Simulation summary

Compound, Case, Method, Remark, Polar cation–anion off-centring along the film normal in cation layer 13 [Å], Polar cation–anion off-centring along the film normal in cation layer 14 [Å], Polar cation–anion off-centring along the film normal in cation layer 15 [Å], Polar cation–anion off-centring along the film normal in cation layer 16 [Å]
tetragonal P4mm PbTiO3(001) ferroelectric capacitor with Rh(001) electrodes under short-circuit boundary conditions, "16 cation planes thick, ending in TiO2 below and PbO above, fcc Rh strained to fit the film, abrupt single-domain model, polarized away from the top interface, planes counted from the interface that the polarization points away from", r²SCAN+rVV10, not checked against measurements, 0.29, 0.22, 0.25, 0.21